* AlZr₃N in No. 63: PBEsol calculated electronic band gap 0.0 eV
* ReMoSe₄ in No. 187: rev-vdW-DF2 formation energy per atom -0.4 eV atom⁻¹